First-principles data

Formula & Case & Functional & Remark & Result \\
\hline
gaseous In(allyl)Me2 & name: (allyl)dimethylindium & binary-encounter-Bethe (BEB) theory on Hartree-Fock orbitals with an ωB97M-V threshold & not checked against measurements & total electron impact ionisation cross-section at 70 eV 17.7 Å²; total electron impact ionisation cross-section at 100 eV 17.2 Å²; total electron impact ionisation cross-section at 200 eV 13.7 Å²; total electron impact ionisation cross-section at 500 eV 8.14 Å²; total electron impact ionisation cross-section at 1000 eV 4.97 Å² \\
clean TiN(100) surface & reaction [C3H7O]* + Ru(EtCp)2 → EtCp* + [C3H7O]Ru(EtCp) (Ru(EtCp)2 = bis(ethylcyclopentadienyl)ruthenium) at a full inhibitor layer of isopropanol (bound by iPrOH → C3H7O* + ½ H2; 5.0 per nm²), less one molecule per cell,, 1.78 nm² cell & r²SCAN+rVV10 & not checked against measurements; from a constrained structure, not a true saddle & E$_{TS}$ relative to the separated reactants 5.01 eV; activation barrier from the adsorbed state 5.70 eV \\